Calculated properties

- orthorhombic Cu₂CdSnS₂Se₂ (Fmm2, orthorhombic): HISS calculated min. direct gap 1.482 eV